DFT results

[r²SCAN] amorphous InGaZnO4 quenched at 270 K/ps, O atom (bonded to 1 In, 1 Ga and 2 Zn; 3.37 Å from the defect) at an O vacancy holding one H (charge -1; as H on metal; the missing O was bonded to 1 In, 1 Ga and 2 Zn; nearest metals Zn at 1.7 Å, Zn at 1.8 Å, Ga at 1.8 Å, In at 2.6 Å and Zn at 3.3 Å) (remark: not checked against measurements; a learned potential made the glass; it may ionize in a larger cell; metals trap two of the electrons, and in HSE06 such forms are almost never as stable as charge +1; without the cell's charged background, about 0.2 eV higher per unit of positive charge; with the core hole its sign may differ): initial-state O 1s binding-energy shift (relative to its element's mean in the defect-free film) = 0.08 eV, initial-state O 1s binding-energy shift (relative to the same atom without the defect) = -0.26 eV